DFT results

Task: estimate the PBEsol on HSE06 geometries result for Ge substituting for Si neighboring vanadium substituting for Si in 4H-carborundum (P6₃mc) (4H polytype, charge 0, spin 1/2, on the hexagonal site of Si and the quasi-cubic site of Si, about Cs symmetry, nucleus: Si with 4 C at 1.87 to 1.89 Å, 3.05 Å from the atom with the most spin, mean of 2 alike) (remark: the isotropic part lacks core polarization).
Answer: isotropic HFCC of ²⁹Si -37.8 MHz and anisotropic part b of the silicon-29 hyperfine interaction (where A∥ = a + 2b) -1.53 MHz